{"compound": "monoclinic Cu₃Ag₃RuCo", "space_group": "P2/m, no. 10", "method": "r2SCAN", "remark": "doubtful", "energy of mixing from Co2Ag3Cu3 and Ru2Ag3Cu3 in the R-3m structure [meV/atom]": -9.694}